| Formula | System | Method | Remark | ¹⁷O NMR quadrupolar coupling parameter C_Q [MHz] | Quadrupolar asymmetry parameter ηQ |
|---|---|---|---|---|---|
| amorphous InGaZnO4 with a low mass density of 5.53 g cm⁻³ | O atom (of a hydroxyl; neighbours Ga at 1.92 Å (which has 5 O), Zn at 2.09 Å (4 O), Zn at 2.13 Å (4 O); H at 0.979 Å; 0.98 Å from the defect) at interstitial H (charge +1; as a hydroxyl; nearest metals Zn at 2.4 Å, Zn at 2.4 Å, Zn at 2.4 Å, Ga at 2.4 Å and In at 2.7 Å) | HSE06 on r2SCAN geometries | such values missed their lab check; a learned potential made the glass | -6.22 | 0.60 |